## reaction Ru(CH2CHCHCH2)(PhEt)* → Ru(cyclo[C(CHCH3)CHCHCHCHCH])(CH2CHCHCH2)* + H* on Ru(0001) precovered with 7.5 O per nm², 1.59 nm² cell, PhEt: ethylbenzene
r2SCAN+rVV10//rev-vdW-DF2 results
remark: the same calculation in rev-vdW-DF2 missed its lab check on clean surfaces' barriers; an adsorbate's ring lies on the surface, and has nearly left its metal; an adsorbed state may be short-lived
activation energy (Ea) relative to the adsorbed reactant state: 0.34 eV

## the reaction Hf(NH3)CpCl3* → Hf(NH2)CpCl3* + H* on Hf/N-terminated HfN(100)
RPBE//rev-vdW-DF2 results
remark: an adsorbate's ring lies on the surface, and has nearly left its metal; the barrier may be far too high, as the path may not begin at the reactant's lowest pose
activation energy (Ea) relative to the adsorbed reactant state: 1.62 eV

## the reaction Ru(tmm)(CO)2* → Ru(tmm)(CO)* + CO* on Al/Ru-terminated RuAl(110), tmm: trimethylenemethane
rev-vdW-DF2 results
remark: this method missed its lab check
activation energy (Ea) relative to the adsorbed reactant state: 0.25 eV

## N2H4* decomposition to NH2NH* + H* over Rh(111) in the presence of coadsorbed ethylcyclopentadienyl (EtCp) at 1.9 nm⁻², lateral cell area: 1.57 nm²
RPBE//rev-vdW-DF2 results
activation energy (Ea) relative to the adsorbed reactant state: 1.12 eV
activation energy of the reverse reaction from the separately adsorbed products: 1.22 eV

## the reaction TaCl5* → TaCl4* + Cl* on Si-terminated TaSi2(10-12) precovered with 17.7 Ta per nm², 1.53 nm² cell
rev-vdW-DF2 results
remark: this method missed its lab check on clean surfaces' barriers; the surface itself rearranges; an adsorbed state may be short-lived; it may split as it lands; the layer has a lower arrangement that the search missed
activation energy (Ea) relative to the adsorbed reactant state: 0.25 eV

## reaction IrCp(CO)2* → Ir(CO)2* + (Cp)* on Ir(211) precovered with 7.7 CO per nm², lateral cell area: 1.82 nm²
RPBE//rev-vdW-DF2 results
remark: an adsorbate's ring lies on the surface, and has nearly left its metal; an adsorbed state may be short-lived; the saddle has no imaginary mode on a rigid slab; the reactant is unbound in this method, so this means little
activation energy (Ea) relative to the adsorbed reactant state: 0.09 eV

## the reaction NH2* → NH* + H* on Si-terminated tetragonal WSi2(112) precovered with 7.2 N per nm², 1.24 nm² cell
optB88-vdW//rev-vdW-DF2 results
remark: the same calculation in rev-vdW-DF2 missed its lab check on clean surfaces' barriers; the surface itself rearranges
activation energy (Ea) relative to the adsorbed reactant state: 1.59 eV
activation energy of the reverse reaction from the separately adsorbed products: 1.78 eV
ΔEa,app (covered − clean), with gas-phase reference states: -0.28 eV

## Ni(CH3N(CH3)CH2CHN(CH3)CH3)Cl2* → NiCl2* + CH3N(CH3)CH2CHN(CH3)CH3* on the Al/Ni-terminated NiAl(110) surface
rev-vdW-DF2 results
remark: this method missed its lab check
activation energy (Ea) relative to the adsorbed reactant state: 0.36 eV

## SiH3Cl* → SiH3* + Cl* on I-precovered, Si-terminated Mo3Si(110) (5.9 I/nm²), lateral cell area: 1.35 nm²
RPBE//rev-vdW-DF2 results
remark: the reactant is unbound in this method, so this means little
activation energy (Ea) relative to the adsorbed reactant state: 2.30 eV

## HCHO(ads) → CH2(ads) + O(ads) on Mo(110) at an I precoverage of 6.2 nm⁻², lateral cell area: 1.12 nm²
rev-vdW-DF2 results
remark: this method missed its lab check on clean surfaces' barriers
activation energy (Ea) relative to the adsorbed reactant state: 0.38 eV
activation energy of the reverse reaction from the separately adsorbed products: 2.12 eV
ΔEa,app (covered − clean), with gas-phase reference states: 0.94 eV

## dissociation of adsorbed SiICH3 into adsorbed CH3 and SiI on Si-terminated C49 TiSi2(021) (lattice parameters a < c < b)
r2SCAN+rVV10//rev-vdW-DF2 results
remark: the same calculation in rev-vdW-DF2 missed its lab check
activation energy (Ea) relative to the adsorbed reactant state: 1.31 eV

## elementary step CH3OH* → CH3* + OH* over Al/Cu-terminated CuAl2(101) (θ phase)
rev-vdW-DF2 results
remark: this method missed its lab check
activation energy (Ea) relative to the adsorbed reactant state: 1.11 eV
Ea,app (from the gas-phase reactant): 0.38 eV